Simulation summary

Ag3Al in Pmmn, no. 59 by DFT (r2SCAN) → theoretical density 8.75 g cm⁻³, ΔE vs. competing phases 29 meV per atom, energy of cohesion 3.08 eV per atom, Fermi-level density of states 0.30 per eV per atom [lab value: Ag3Al (Mn type (cP20), P4332): density 8.7 g/cm³]
HfZr4N4 in I4/m by r2SCAN+rVV10 → theoretical density 8.35 g cm⁻³, ΔE vs. competing phases 28 meV per atom, energy of cohesion 7.35 eV per atom, Fermi-level density of states 0.45 per eV per atom
Pt7Cu in Fm-3m, no. 225 by DFT (r2SCAN) → theoretical density 19.96 g cm⁻³, ΔE vs. competing phases -10 meV per atom, energy of cohesion 5.54 eV per atom, Fermi-level density of states 1.16 per eV per atom [lab value: density 19.958 g/cm³ (kitagohaite, Ca7Ge type, calculated from X-ray cell)]
LaAlTeO6 in P-31c, no. 163 by DFT (r2SCAN) → theoretical density 5.54 g cm⁻³, ΔE vs. competing phases -25 meV per atom, energy of cohesion 5.57 eV per atom
Ca4Bi2O9 in P-3c1, no. 165 by r2SCAN+rVV10 → theoretical density 5.59 g cm⁻³, ΔE vs. competing phases 14 meV per atom, energy of cohesion 4.95 eV per atom
TbPdGe in Pnma, no. 62 by DFT (r2SCAN) → theoretical density 9.58 g cm⁻³, ΔE vs. competing phases 21 meV per atom, Fermi-level density of states 0.47 per eV per atom
CuAu-type In0.5Ga0.5P by r2SCAN+rVV10 → theoretical density 4.51 g cm⁻³, ΔE vs. competing phases 28 meV per atom, energy of cohesion 3.60 eV per atom
Sc11W12MoO48 in P2/m, no. 10 by r2SCANh → theoretical density 7.10 g cm⁻³, ΔE vs. competing phases 46 meV per atom
wurtzite GaN in P63mc by r2SCAN+rVV10 → theoretical density 6.15 g cm⁻³, energy of cohesion 4.63 eV per atom [lab value: density 6.15 g/cm³ (wurtzite, 300 K), cohesive energy 206 kcal/mol]
Sc3InS in Pnma, no. 62 by r2SCAN+rVV10 → theoretical density 4.44 g cm⁻³, ΔE vs. competing phases 8 meV per atom, energy of cohesion 4.83 eV per atom, Fermi-level density of states 0.63 per eV per atom
Ca3Cu2Pb2P4 in R-3m, no. 166 by vdW-DF3-opt2 → theoretical density 5.37 g cm⁻³, ΔE vs. competing phases -1 meV per atom, Fermi-level density of states 0.04 per eV per atom
ScIrCu in Imma, no. 74 by DFT (r2SCAN) → theoretical density 10.79 g cm⁻³, ΔE vs. competing phases 117 meV per atom, energy of cohesion 5.65 eV per atom, Fermi-level density of states 0.60 per eV per atom
eta-Ta2N3 by DFT (r2SCAN) → theoretical density 13.49 g cm⁻³, ΔE vs. competing phases 55 meV per atom, energy of cohesion 7.29 eV per atom, Fermi-level density of states 0.26 per eV per atom
Ba5Ga5Sb in P-6m2, no. 187 by DFT (r2SCAN) → theoretical density 5.65 g cm⁻³, ΔE vs. competing phases 16 meV per atom, energy of cohesion 3.15 eV per atom, Fermi-level density of states 0.23 per eV per atom
NbSn in Cmcm, no. 63 by DFT (r2SCAN) → theoretical density 8.65 g cm⁻³, energy of cohesion 4.71 eV per atom, Fermi-level density of states 0.709 per eV per atom
Sc4C3 in Pm-3m by r2SCAN+rVV10 → theoretical density 3.57 g cm⁻³, energy of cohesion 6.16 eV per atom, Fermi-level density of states 0.533 per eV per atom
CaNi2As2 in I4/mmm, no. 139 by r2SCAN+rVV10 → theoretical density 6.33 g cm⁻³, ΔE vs. competing phases -23 meV per atom, energy of cohesion 4.37 eV per atom, Fermi-level density of states 0.46 per eV per atom
Bi8In4Nb3ReO28 in P1, no. 1 by DFT (r2SCAN) → theoretical density 7.98 g cm⁻³, ΔE vs. competing phases 22 meV per atom, energy of cohesion 4.91 eV per atom
CaRh2B2C in I4/mmm, no. 139 by DFT (r2SCAN) → theoretical density 6.26 g cm⁻³, energy of cohesion 5.95 eV per atom, Fermi-level density of states 0.574 per eV per atom
Ba3Al5 in P63/mmc, no. 194 by DFT (r2SCAN) → theoretical density 3.87 g cm⁻³, ΔE vs. competing phases 4 meV per atom, energy of cohesion 3.30 eV per atom, Fermi-level density of states 0.42 per eV per atom
WP4 in C2/c by DFT (r2SCAN) → theoretical density 6.29 g cm⁻³, energy of cohesion 4.60 eV per atom, Fermi-level density of states 0.08 per eV per atom
Ag4Mn3O8 in R32 by r2SCAN+U → theoretical density 6.81 g cm⁻³, ΔE vs. competing phases -31 meV per atom
ZrTi2S in P42/n, no. 86 by DFT (r2SCAN) → theoretical density 5.54 g cm⁻³, ΔE vs. competing phases 98 meV per atom, energy of cohesion 5.38 eV per atom, Fermi-level density of states 0.68 per eV per atom
Gd6NiTe2 in P-62m, no. 189 by DFT (r2SCAN) → theoretical density 8.44 g cm⁻³, ΔE vs. competing phases -2 meV per atom, energy of cohesion 4.50 eV per atom, Fermi-level density of states 0.67 per eV per atom